Simulation summary

alpha′-CoFe (110), d_slab = 7.9 Å
functional: DFT (LDA)
remark: doubtful: it includes the strain energy of another functional's geometry
surface energy per unit area: 3.0 J/m^2

TiGeCSi (P3m1), (11-20) surface, 3.6 Å film
functional: DFT-PBEsol
average nearest-neighbour interatomic distance: 1.994 Å
height difference between the highest and lowest nuclei in the film: 3.092 Å
shortest interatomic distance d_min: 1.818 Å

Ba₃SrBi₂ (Immm)
functional: PET-OMAD-S (machine-learned potential)
remark: without LO-TO splitting
highest Γ-point phonon frequency: 112 cm⁻¹

HfZrO₄ (010) (Pmmn), d_slab = 3.6 Å
functional: DFT-PBEsol
IP: 6.3 eV